Compound; Symmetry; Functional; Remark; Result
AsCa2N8P3; P1, No. 1; r2SCAN; doubtful; hole mass (harmonic mean over directions) 1.305 m_e
FeAlGa; Fdd2; r2SCAN; -; "hole mass (harmonic mean over directions) 0.271 m_e; highest zone-centre vibration of the computed cell 418.5 cm⁻¹; energy of mixing from FeAl2 and FeGa2 in the Fddd structure -25.19 meV/atom"
HfNb2O8Sr; C2/m, No. 12; r2SCAN; doubtful; hole mass (harmonic mean over directions) 2.083 m_e
BrCl5Cs2Pb2; Amm2, No. 38; AM05; -; hole mass (harmonic mean over directions) 0.251 m_e
Cs3InP2; Ibam, No. 72; r2SCAN; doubtful; hole mass (harmonic mean over directions) 1.470 m_e
BiGaIn2S6; Cm, No. 8; PBEsol+D3(BJ); -; hole mass (harmonic mean over directions) 0.772 m_e
BeCd4S2Se3; R3m; r2SCAN; -; hole mass (harmonic mean over directions) 0.365 m_e
AsGeSb3SiZn2; P1, No. 1; HSE06; -; "hole mass (harmonic mean over directions) 0.120 m_e; energy of mixing from Zn2GeSiAs4 and Zn2GeSiSb4 in the I-4 structure 14.15 meV/atom"